Computed values

Within r2SCAN+rVV10, CdC2O4 (P21/c, monoclinic) is found to have a formation energy per atom of -1.31 eV atom⁻¹.